Simulation summary

When Li3Ni2SbO6 (C2/m, No. 12) is calculated with r²SCAN+U, the 2p orbital population per O atom (occupied states) is 5.2 and the mean energy of the filled oxygen 2p states measured from the valence band edge is -2.77 eV. We ran r²SCAN+rVV10 on C10H7CuN7O (P-1, No. 2) and found that its 3d orbital population per Cu atom (occupied states) is 9.2, its mean energy of the filled copper 3d states measured from the valence band edge is -2.08 eV, its 2p orbital population per C atom (occupied states) is 2.5, its mean energy of the filled carbon 2p states measured from the valence band edge is -4.87 eV, its 2p orbital population per O atom (occupied states) is 4.6 and its mean energy of the filled oxygen 2p states measured from the valence band edge is -4.59 eV.